At the HISS level, C on Si's site near the interface of SiO2 on Si(001) (model 3) (1.4 Å into the amorphous SiO2 from interface 2, at a site bonded to 4 O) (remark: one site in one model; one charge is only metastable; the same calculation in HSE06 missed its lab check) shows an E(0/-1) − EV, with EV of Si of 3.01 eV. According to HSE06, a Si vacancy containing 4 H atoms close to the interface between Si₃N₄ and the underlying Si(001) (1.2 Å into the Si from interface 1) (remark: one site in one model; one charge is only metastable; this method missed its lab check) has an E(+1/0) − EV, with EV of Si of -0.27 eV.